Task: estimate the r²SCAN result for Ru-99 Moessbauer spectrometry of BaRuOF4 [Pbcm, orthorhombic].
Answer: Ru isomer shift δ (vs. Ru metal) -0.34 mm/s, quadrupole coupling eQV_zz at the Ru site -0.84 mm/s, electric field gradient (EFG) V_zz at ruthenium nuclei -10.8 ×10²¹ V/m² and electric field gradient asymmetry η at the ruthenium nucleus 0.35

Q: What does r²SCAN give for Ru-99 Moessbauer spectrometry of Mg2ZnRuO6 [R3, rhombohedral]?
A: The Ru isomer shift δ (vs. Ru metal) is 0.26 mm/s, the quadrupole coupling eQV_zz at the Ru site is 0.52 mm/s, the electric field gradient (EFG) V_zz at ruthenium nuclei is 6.71 ×10²¹ V/m² and the electric field gradient asymmetry η at the ruthenium nucleus is 0.00.

Q: What does r²SCAN give for Ru-99 Moessbauer spectrometry of Ba3Ru2O9 [R-3c, rhombohedral]?
A: The Ru isomer shift δ (vs. Ru metal) is 0.30 mm/s, the quadrupole coupling eQV_zz at the Ru site is 0.22 mm/s, the electric field gradient (EFG) V_zz at ruthenium nuclei is 2.79 ×10²¹ V/m² and the electric field gradient asymmetry η at the ruthenium nucleus is 0.00.

Task: estimate the r²SCAN result for Ru-99 Moessbauer spectrometry of MgRuAs [P-62m, hexagonal].
Answer: Ru isomer shift δ (vs. Ru metal) -0.60 mm/s, quadrupole coupling eQV_zz at the Ru site 0.57 mm/s, electric field gradient (EFG) V_zz at ruthenium nuclei 7.32 ×10²¹ V/m² and electric field gradient asymmetry η at the ruthenium nucleus 0.51

Task: estimate the r²SCAN+rVV10 result for Ru-99 Moessbauer spectrometry of Th6RuTe2 [P-62m, hexagonal].
Answer: Ru isomer shift δ (vs. Ru metal) 0.13 mm/s, quadrupole coupling eQV_zz at the Ru site 0.70 mm/s, electric field gradient (EFG) V_zz at ruthenium nuclei 9.04 ×10²¹ V/m² and electric field gradient asymmetry η at the ruthenium nucleus 0.00

Task: estimate the r²SCAN result for Ru-99 Moessbauer spectrometry of Y2RuGa8 [P4/mmm, tetragonal].
Answer: Ru isomer shift δ (vs. Ru metal) -0.34 mm/s, quadrupole coupling eQV_zz at the Ru site -0.10 mm/s, electric field gradient (EFG) V_zz at ruthenium nuclei -1.25 ×10²¹ V/m² and electric field gradient asymmetry η at the ruthenium nucleus 0.00

Q: What does r²SCAN give for Ru-99 Moessbauer spectrometry of PaRuIn [C2/m, monoclinic]?
A: The Ru isomer shift δ (vs. Ru metal) is -0.27 mm/s, the quadrupole coupling eQV_zz at the Ru site is 2.07 mm/s, the electric field gradient (EFG) V_zz at ruthenium nuclei is 26.8 ×10²¹ V/m² and the electric field gradient asymmetry η at the ruthenium nucleus is 0.04.

Task: estimate the r²SCAN result for Ru-99 Moessbauer spectrometry of RuAgAs [P4/nmm, tetragonal].
Answer: Ru isomer shift δ (vs. Ru metal) -0.58 mm/s, quadrupole coupling eQV_zz at the Ru site 0.14 mm/s, electric field gradient (EFG) V_zz at ruthenium nuclei 1.84 ×10²¹ V/m² and electric field gradient asymmetry η at the ruthenium nucleus 0.00

Q: What does r²SCAN give for Ru-99 Moessbauer spectrometry of RuCuZn2 [Fm-3m, cubic]?
A: The Ru isomer shift δ (vs. Ru metal) is -0.65 mm/s and the quadrupole coupling eQV_zz at the Ru site is 0.00 mm/s.

Q: What does r²SCAN give for the 99Ru Mössbauer spectrum of La4RuGa3 [Pmm2]?
A: The Ru isomer shift δ (vs. Ru metal) is -0.34 mm/s, the quadrupole coupling eQV_zz at the Ru site is -0.63 mm/s, the electric field gradient (EFG) V_zz at ruthenium nuclei is -8.18 ×10²¹ V/m² and the electric field gradient asymmetry η at the ruthenium nucleus is 0.74.

Task: estimate the r²SCAN result for the 99Ru Mössbauer spectrum of ScRu2Ga [P4/mmm].
Answer: Ru isomer shift δ (vs. Ru metal) -0.40 mm/s, quadrupole coupling eQV_zz at the Ru site -0.30 mm/s, electric field gradient (EFG) V_zz at ruthenium nuclei -3.87 ×10²¹ V/m² and electric field gradient asymmetry η at the ruthenium nucleus 0.02

Q: What does r²SCAN give for Ru-99 Moessbauer spectrometry of Sc4RuIr2Sn [R-3m, rhombohedral]?
A: The Ru isomer shift δ (vs. Ru metal) is -0.22 mm/s, the quadrupole coupling eQV_zz at the Ru site is 0.20 mm/s, the electric field gradient (EFG) V_zz at ruthenium nuclei is 2.61 ×10²¹ V/m² and the electric field gradient asymmetry η at the ruthenium nucleus is 0.00.

Task: estimate the r²SCAN result for Ru-99 Moessbauer spectrometry of La2RuAl3 [R-3m, rhombohedral].
Answer: Ru isomer shift δ (vs. Ru metal) -0.36 mm/s, quadrupole coupling eQV_zz at the Ru site 0.24 mm/s, electric field gradient (EFG) V_zz at ruthenium nuclei 3.10 ×10²¹ V/m² and electric field gradient asymmetry η at the ruthenium nucleus 0.00

Task: estimate the r²SCAN result for Ru-99 Moessbauer spectrometry of CaRuF6 [R-3, rhombohedral].
Answer: Ru isomer shift δ (vs. Ru metal) -0.33 mm/s, quadrupole coupling eQV_zz at the Ru site 1.94 mm/s, electric field gradient (EFG) V_zz at ruthenium nuclei 25.0 ×10²¹ V/m² and electric field gradient asymmetry η at the ruthenium nucleus 0.05

Task: estimate the r²SCAN result for Ru-99 Moessbauer spectrometry of Sc4HfRu [P4/mmm, tetragonal].
Answer: Ru isomer shift δ (vs. Ru metal) -0.02 mm/s, quadrupole coupling eQV_zz at the Ru site 0.42 mm/s, electric field gradient (EFG) V_zz at ruthenium nuclei 5.40 ×10²¹ V/m² and electric field gradient asymmetry η at the ruthenium nucleus 0.00

Task: estimate the r²SCAN result for Ru-99 Moessbauer spectrometry of KLa2RuO6 [P21/c, monoclinic].
Answer: Ru isomer shift δ (vs. Ru metal) 0.05 mm/s, quadrupole coupling eQV_zz at the Ru site -0.27 mm/s, electric field gradient (EFG) V_zz at ruthenium nuclei -3.54 ×10²¹ V/m² and electric field gradient asymmetry η at the ruthenium nucleus 0.36

Task: estimate the r²SCAN result for the 99Ru Mössbauer spectrum of W3Ru [Pm-3n].
Answer: Ru isomer shift δ (vs. Ru metal) 0.10 mm/s and quadrupole coupling eQV_zz at the Ru site 0.00 mm/s

Q: What does r²SCAN give for Ru-99 Moessbauer spectrometry of La2RuRh3Si4 [P-4m2, tetragonal]?
A: The Ru isomer shift δ (vs. Ru metal) is -0.30 mm/s, the quadrupole coupling eQV_zz at the Ru site is 0.07 mm/s, the electric field gradient (EFG) V_zz at ruthenium nuclei is 0.92 ×10²¹ V/m² and the electric field gradient asymmetry η at the ruthenium nucleus is 0.00.

Q: What does r²SCAN give for Ru-99 Moessbauer spectrometry of ScFe2RuC [P4/mmm, tetragonal]?
A: The Ru isomer shift δ (vs. Ru metal) is -0.13 mm/s, the quadrupole coupling eQV_zz at the Ru site is -0.82 mm/s, the electric field gradient (EFG) V_zz at ruthenium nuclei is -10.6 ×10²¹ V/m² and the electric field gradient asymmetry η at the ruthenium nucleus is 0.00.

Q: What does r²SCAN give for Ru-99 Moessbauer spectrometry of Sr2ZnRuO5 [Cmc21, orthorhombic]?
A: The Ru isomer shift δ (vs. Ru metal) is -0.26 mm/s, the quadrupole coupling eQV_zz at the Ru site is 0.57 mm/s, the electric field gradient (EFG) V_zz at ruthenium nuclei is 7.41 ×10²¹ V/m² and the electric field gradient asymmetry η at the ruthenium nucleus is 0.02.

Task: estimate the r²SCAN+rVV10 result for the 99Ru Mössbauer spectrum of C15H16INORu [P-1].
Answer: Ru isomer shift δ (vs. Ru metal) -0.43 mm/s, quadrupole coupling eQV_zz at the Ru site 0.96 mm/s, electric field gradient (EFG) V_zz at ruthenium nuclei 12.4 ×10²¹ V/m² and electric field gradient asymmetry η at the ruthenium nucleus 0.55

Q: What does r²SCAN give for Ru-99 Moessbauer spectrometry of La2Ru2Ga2C [C2/m, monoclinic]?
A: The Ru isomer shift δ (vs. Ru metal) is -0.13 mm/s, the quadrupole coupling eQV_zz at the Ru site is -0.07 mm/s, the electric field gradient (EFG) V_zz at ruthenium nuclei is -0.88 ×10²¹ V/m² and the electric field gradient asymmetry η at the ruthenium nucleus is 0.25.

Task: estimate the r²SCAN result for the 99Ru Mössbauer spectrum of VMnRuZn [F-43m].
Answer: Ru isomer shift δ (vs. Ru metal) -0.20 mm/s and quadrupole coupling eQV_zz at the Ru site 0.00 mm/s

Q: What does r²SCAN give for Ru-99 Moessbauer spectrometry of Ti2Ru [I4/mmm, tetragonal]?
A: The Ru isomer shift δ (vs. Ru metal) is 0.06 mm/s, the quadrupole coupling eQV_zz at the Ru site is -0.04 mm/s, the electric field gradient (EFG) V_zz at ruthenium nuclei is -0.46 ×10²¹ V/m² and the electric field gradient asymmetry η at the ruthenium nucleus is 0.00.

Task: estimate the r²SCAN result for Ru-99 Moessbauer spectrometry of Y4RuGa12 [Im-3m, cubic].
Answer: Ru isomer shift δ (vs. Ru metal) -0.49 mm/s and quadrupole coupling eQV_zz at the Ru site 0.00 mm/s

Q: What does r²SCAN+rVV10 give for Ru-99 Moessbauer spectrometry of Ba3Ru2O7 [Cmmm, orthorhombic]?
A: The Ru isomer shift δ (vs. Ru metal) is -0.35 mm/s, the quadrupole coupling eQV_zz at the Ru site is 0.21 mm/s, the electric field gradient (EFG) V_zz at ruthenium nuclei is 2.73 ×10²¹ V/m² and the electric field gradient asymmetry η at the ruthenium nucleus is 0.19.

Task: estimate the r²SCAN result for Ru-99 Moessbauer spectrometry of Y2RuSi2 [C2/m, monoclinic].
Answer: Ru isomer shift δ (vs. Ru metal) -0.28 mm/s, quadrupole coupling eQV_zz at the Ru site -0.33 mm/s, electric field gradient (EFG) V_zz at ruthenium nuclei -4.26 ×10²¹ V/m² and electric field gradient asymmetry η at the ruthenium nucleus 0.93

Task: estimate the r²SCAN result for Ru-99 Moessbauer spectrometry of K2RuOs3O12 [C2, monoclinic].
Answer: Ru isomer shift δ (vs. Ru metal) -0.10 mm/s, quadrupole coupling eQV_zz at the Ru site -0.07 mm/s, electric field gradient (EFG) V_zz at ruthenium nuclei -0.90 ×10²¹ V/m² and electric field gradient asymmetry η at the ruthenium nucleus 0.96

Task: estimate the r²SCAN result for Ru-99 Moessbauer spectrometry of CaRuIrC2 [I-4m2, tetragonal].
Answer: Ru isomer shift δ (vs. Ru metal) -0.35 mm/s, quadrupole coupling eQV_zz at the Ru site 0.59 mm/s, electric field gradient (EFG) V_zz at ruthenium nuclei 7.68 ×10²¹ V/m² and electric field gradient asymmetry η at the ruthenium nucleus 0.00

Q: What does r²SCAN give for Ru-99 Moessbauer spectrometry of Sr2RuGa6 [P-3m1, trigonal]?
A: The Ru isomer shift δ (vs. Ru metal) is -0.40 mm/s, the quadrupole coupling eQV_zz at the Ru site is -0.05 mm/s, the electric field gradient (EFG) V_zz at ruthenium nuclei is -0.62 ×10²¹ V/m² and the electric field gradient asymmetry η at the ruthenium nucleus is 0.00.

Task: estimate the r²SCAN result for Ru-99 Moessbauer spectrometry of CeMg5Ru2 [P42/ncm, tetragonal].
Answer: Ru isomer shift δ (vs. Ru metal) -0.45 mm/s, quadrupole coupling eQV_zz at the Ru site 1.37 mm/s, electric field gradient (EFG) V_zz at ruthenium nuclei 17.7 ×10²¹ V/m² and electric field gradient asymmetry η at the ruthenium nucleus 0.42

Task: estimate the r²SCAN+rVV10 result for Ru-99 Moessbauer spectrometry of K2TlRuCl6 [P-1, triclinic].
Answer: Ru isomer shift δ (vs. Ru metal) -0.67 mm/s, quadrupole coupling eQV_zz at the Ru site -1.61 mm/s, electric field gradient (EFG) V_zz at ruthenium nuclei -20.8 ×10²¹ V/m² and electric field gradient asymmetry η at the ruthenium nucleus 0.20